Ga4SnSb2Se (space group I-42m) | the study of doping limits (r2SCAN, against HSE06's band edges) | E_CBM − E_pin for n-type doping 0.32 eV | p-type pinning level E_pin − E_VBM 0.15 eV